First-principles data

Within r2SCAN, Ti4CuC2S (P-6m2) is found to have a DOS(EF) of 0.46 per eV per atom.
Sc3Zn4Al2 (C2/m) was studied in r2SCAN, where its DOS(EF) equals 0.54 per eV per atom.
Within r2SCAN, Mg3IrIn3 (P63/mmc) is found to have a DOS(EF) of 0.41 per eV per atom.
BaPdAg2In (Imm2) was studied in r2SCAN, where its DOS(EF) equals 0.48 per eV per atom.
Within r2SCAN, ordered Zr0.5Ti0.5Cr2 (P-3m1) is found to have a DOS(EF) of 0.63 per eV per atom.
Within r2SCAN, Sr2AgZn2 (C2/m) is found to have a DOS(EF) of 0.63 per eV per atom.
Ni2MnAl (I4/mmm) was studied in r2SCAN, where its DOS(EF) equals 0.42 per eV per atom.
Ca4RuZn (C2/c) was studied in r2SCAN, where its DOS(EF) equals 0.71 per eV per atom.